Calculated properties

trigonal InSnCrF6 (P3, No. 143) / rVV10 / unit-cell parameter a 5.803 Å / theoretical density 4.597 g/cm³ / mean NN distance 2.047 Å
cubic AgPtAs (F-43m, No. 216) / DFT (PBEsol) / average volume per atom 18.8 A^3/atom
cubic SnTaF6 (Fm-3m, No. 225) / r2SCAN meta-GGA / average volume per atom 21.3 A^3/atom
Sc2CoAl8 (P4/mmm) / DFT (PBEsol) / formation energy per atom -0.49 eV/atom